Simulation summary

| Compound | Symmetry | Case | Functional | Remark | Result |
|---|---|---|---|---|---|
| AlBN2 | P-6m2 | - | rev-vdW-DF2 | - | lattice parameter a 2.880 Å; c-axis lattice parameter 6.330 Å; ρ 2.404 g/cc; ⟨dNN⟩ 1.663 Å |
| Hf₂ZrCN₂ | C2/m | chemically ordered, Immm | RPBE | doubtful: it includes the strain energy of another functional's geometry | total energy with respect to the Imm2-ordered phase 1.233 meV per atom |